First-principles data

Crystal & Space group & Case & Theory & Theoretical band-gap energy [eV] & measured \\
\hline
BiSbSeTe$_{2}$ & - & 2D sheet, +1% biaxial strain in its plane & RPBE & 0.65 & - \\
wurtzite CdSe & - & - & HSE06@PBE & 1.30 & band gap 1.7 eV (hexagonal) \\
Sn$_{3}$S$_{2}$Se & P$\bar{3}$m1, trigonal & on the lattice of Pb3S2Se & WC & 0.00 & - \\
NbHfCN & R3m, rhombohedral & - & DFT (PBEsol) & 0.00 & - \\
TiSn$_{3}$S$_{8}$ & R$\bar{3}$m, rhombohedral & +2% uniaxial strain along [1-100] & HSE06 hybrid DFT & 1.36 & - \\
GeC$_{3}$Si$_{6}$ & Cm, monoclinic & +2% biaxial strain in the (001) plane, other dimensions held & DFT (PBEsol) & 0.00 & - \\
Sn$_{2}$GeMgO$_{4}$ & - & 2D sheet, +0.8% uniaxial strain along a shortest lattice vector & DFT (PBEsol) & 2.51 & - \\
ordered PbTi$_{0.5}$Hf$_{0.5}$O$_{3}$ & Amm2, orthorhombic & - & GW (G₀W₀@PBE) & 2.72 & - \\